DFT-PBE gives monoclinic SnSiSe<sub>4</sub> (space group #5) (-4.5% (010) biaxial strain) (remark: doubtful) a hole effective mass (harmonic mean over directions) of 0.913 m0.
When TiO2 (anatase, I41/amd) is measured, the hole mass is 0.8 m_e (298 K). DFT-r2SCAN predicts that trigonal TiO<sub>2</sub> (space group #154) (remark: doubtful) has a hole effective mass (harmonic mean over directions) of 1.714 m0.
DFT-PBE predicts that tetragonal NaLiB<sub>2</sub>O<sub>4</sub> (space group #82) ([110] axis strained uniaxially by -2.4%) has a hole effective mass (harmonic mean over directions) of 3.903 m0, an energy relative to the unstrained structure of 2.800 meV atom⁻¹ and a uniaxial normal stress (compression negative) of -4.304 GPa.
GLLB-SC gives monoclinic Zr<sub>3</sub>Si<sub>3</sub>N<sub>8</sub> (space group #6) (remark: doubtful) a hole effective mass (harmonic mean over directions) of 2.027 m0.